Computed values

Cl6NaPa (#148)
functional: HSE06
calculated VBM–CBM gap: 4.33 eV